DFT results

With PBEsol on r2SCAN+rVV10 geometries, we obtain for a free-standing (011) film of 8 cation layers cut from polar orthorhombic (Pca21) Hf0.5Zr0.5O2 (polar axis c, Hf and Zr in alternate planes, at -3% biaxial strain, bare) (remark: not checked against measurements; includes the effect of the field from its faces' net charge; it may have no barrier to the lower form; only metastable) a slab excess energy over the equally strained bulk, divided by the combined area of both faces of 1.988 J/m2 and a ΔE vs. unstrained bulk m-phase (P21/c) of 668.3 meV per cation.